Computed values

Task: estimate the RPBE result for Mn diffusion along the Σ3 (112)[1-10] symmetric tilt grain boundary in bcc Mo (remark: the same calculation in r2SCAN missed its lab check).
Answer: E_m of the Mn–vacancy complex on Mo sites, ∥ [1-10] 1.23 eV, E_m of the Mn–vacancy complex on Mo sites, ∥ [11-1] 1.21 eV, E_m of the Mn interstitial/interstitialcy along [1-10] 1.03 eV and E_m of the Mn interstitial/interstitialcy along [11-1] 1.21 eV